| Formula | System | Theory | Remark | Te 3d core-level shift with respect to Te_Si in the +2 charge state [eV] |
|---|---|---|---|---|
| diamond cubic silicon | Te-F pair (Te_Si–F_i), charge +1, atom: Te with 4 Si at 2.60 to 2.87 Å, part of the defect | HSE06 ΔSCF on r²SCAN geometries | such values missed their lab check, which had only other elements; one k-point can split like atoms by about 0.3 eV | -0.67 |